First-principles data

compound, symmetry, system, method, remark, result
AgLi2IrH6, P-3m1, -, SevenNet-0 (machine-learned potential), -, elastic constant C44 5.24 GPa; Poisson's ratio (Hill average) 0.331
V5CrFe4, P4/mmm, -, PET-OMat-S (machine-learned potential), -, shear modulus (Hill average) 69.95 GPa; Young's modulus (Hill average) 188.3 GPa; elastic constant C11 289.9 GPa; elastic constant C12 165.8 GPa; elastic constant C13 157.0 GPa; elastic constant C33 297.1 GPa
Ga8P4As3Sb, P3m1, -, MACE-MPA-0 (machine-learned potential), without LO-TO splitting, top optical phonon 358 cm-1
BaSr2Sc4O9, R-3m, -, DFT (PBEsol), -, volume 13.9 Å³/atom
TlPbGeO3F, P-6m2, at 15 GPa, r2SCAN meta-GGA, -, theoretical band gap 1.73 eV
Ba5Bi2OSe, P4/mmm, -, r²SCAN+D4, -, onset of strong absorption (10 per μm) 1.704 eV; reflectance at 589 nm 31.38 %; refractive index at 589 nm 3.194; extinction coefficient at 589 nm 1.014; refractive index at 193 nm 1.285; extinction coefficient at 193 nm 1.728
WNb5Al2, P-4m2, -, BEEF-vdW, -, density of states within about 0.2 eV of the Fermi level 1.270 states/eV per atom
HfZr2Li3, I4/mmm, -, PET-OMAD-S (machine-learned potential), -, elastic constant C11 105.9 GPa; elastic constant C12 19.39 GPa; elastic constant C13 63.62 GPa; elastic constant C33 61.00 GPa; elastic constant C44 43.67 GPa